Calculated properties

clean β-Si3N4(10-10) surface, etch step Br2(g) → Br (on 1 N) + Br (on 1 Si), with the surface's N-Si parted (Br2 breaking its Br-Br bond), 1.32 nm² cell
functional: HSE06-D3(BJ)//r²SCAN+rVV10
computed initial thin-slab band gap including surface states: 2.73 eV
pre-reaction highest occupied energy level of the slab with respect to vacuum: -5.69 eV
LUMO level of the slab before the etch step (E_vac = 0): -2.96 eV
computed Eg of the thin slab with adsorbed products, surface states included: 2.91 eV

amorphous SiO2 with 4.1 Si-CH3 per nm², etch step (*O)2Si(CH3)2 + HF(g) + NH3(g) → (*O)2SiF(CH3) + CH4(g) + NH3(g) (HF replacing CH3, with NH3 as the proton's relay), at the Si that starts bonded to O at 1.64, O at 1.65, C at 1.84 and C at 1.85 Å, whose 1.84 Å bond breaks, 1.45 nm² cell
functional: HSE06-D3(BJ)//r²SCAN+rVV10
remark: one patch of a glass that a learned potential made; one site of one small amorphous model
computed initial thin-slab band gap including surface states: 6.96 eV
pre-reaction highest occupied energy level of the slab with respect to vacuum: -7.94 eV
LUMO level of the slab before the etch step (E_vac = 0): -0.98 eV

clean Si(111)-2×2 with adatoms, reaction Ga(CH3)3(g) → Ga(CH3)2* + CH3* (dissociative adsorption; Ga(CH3)2 goes to the Si rest atom and CH3 to the Si adatom) at an adatom and the nearest rest atom (bare Si and bare Si), 1.54 nm² cell
functional: HSE06-D3(BJ)//r²SCAN+rVV10
remark: its k-points omit Γ, so the gap may be too wide
computed band gap of the thin slab before the reaction step (surface states included): 1.11 eV
vacuum-aligned highest occupied eigenvalue of the initial slab: -5.27 eV
vacuum-aligned lowest empty level of the slab before the surface reaction: -4.15 eV
computed HOMO–LUMO gap of the thin slab at the TS (including surface states): 1.09 eV
computed thin-slab Eg including surface states in the adsorbed-product state: 1.01 eV